First-principles data

compound; symmetry; system; method; remark; result; experimental value
CuNi₂; P3̄m1; -; LDA; -; net magnetic moment 0.27 μB per atom; -
InS (indium monosulfide); Pnnm; -; HSE; doubtful: it includes the strain energy of another functional's geometry; formation energy -0.60 eV per atom; formation enthalpy -133.9 kJ/mol (298 K)
CuLuSi; P6₃/mmc; -; rSCAN; -; density of states within about 0.4 eV of the Fermi level 0.346 states/eV per atom; -
Ni₈WV; Pmmm; superlattice, 1/1 stacking; r²SCAN; -; volume 11.2 Å³ per atom; -
ZnZrHfN; Amm2; superlattice, 1/1 stacking; LDA; -; density of states within about 0.4 eV of the Fermi level 0.436 states/eV per atom; -
Ag₂CaSrAsP; P3̄m1; superlattice, 2/2 stacking; GGA-PBEsol; -; volume 22.1 Å³ per atom; -
ScAgS₂; I4̄2d; -; HLE17; -; mean electron effective mass 1.60 electron masses; -
Ti4MnCr; Cmme; 2 + 2 superlattice; GGA-PBEsol; -; "density of states within about 0.4 eV of the Fermi level 1.488 states/eV per atom; spin polarisation near the Fermi level -4.49 %; largest spin moment on one atom 0.560 μB"; -
Sn₈AuPd; P2/c; superlattice, 2/2 stacking; r²SCAN; -; "density 8.377 g/cm³; mean distance to the nearest neighbour 2.828 Å; lattice constant a 6.700 Å; lattice constant b 13.02 Å; lattice constant c 6.517 Å; β of the conventional cell 119.1 °"; -
Ga₂HgZnNi₂; Pmmm; superlattice, 1/1 stacking; r²SCAN; doubtful: the average over energy may be far from the value at the Fermi level itself, and can even change the other way; density of states within about 0.4 eV of the Fermi level 0.386 states/eV per atom; -
PbSnRh; Cmce; superlattice, 1/1 stacking; r²SCAN; -; "density 10.79 g/cm³; mean distance to the nearest neighbour 2.802 Å; lattice constant a 12.79 Å; lattice constant b 6.425 Å; lattice constant c 6.426 Å; mean distance from Sn to its 4 nearest neighbours 2.780 Å"; -
BaSrCu2Ge4; C2/m; 2 + 2 superlattice; r²SCAN; -; density of states within about 0.4 eV of the Fermi level 0.367 states/eV per atom; -
PbSnTeSe; Cm; -; rev-vdW-DF2; -; hole mass (harmonic mean over directions) 0.164 m_e; -
MnS₂ (manganese disulfide); P6₃/mmc; -; HLE17; -; net magnetic moment 1.00 μB per atom; -
TaLuN₂; P6₃/mmc; -; r²SCAN+rVV10; -; computed band gap 0.00 eV; -
PtZrSi₂; Cmcm; -; LDA; -; computed band gap 0.00 eV; -